Simulation summary

r2SCAN+rVV10 run on m-Hf0.5Zr0.5O2 (-101) slab in vacuum (P21/c, 8 cation layers), alternate-plane Hf/Zr ordering, N-for-O substitution at 1 × (2 for 3) per 35 Å² of each face (remark: not checked against measurements) finished: mean bond length of N bound to 4 cations (inside the film) = 2.16 Å, mean Bader charge of N bound to 4 cations (inside the film) = -1.72 e
r2SCAN+rVV10 run on m-ZrO2 (-111) slab in vacuum (P21/c, 5 cation layers), O-to-N exchange at 3:2, 1× per face per 44 Å² cell (remark: not checked against measurements) finished: mean cation–N bond length for 4-coordinate N at the surface = 2.14 Å, average q_Bader of surface N bound to 4 cations = -1.67 e, mean cation–O bond length for 3-coordinate O at the surface = 2.18 Å, average q_Bader of surface O bound to 3 cations = -1.35 e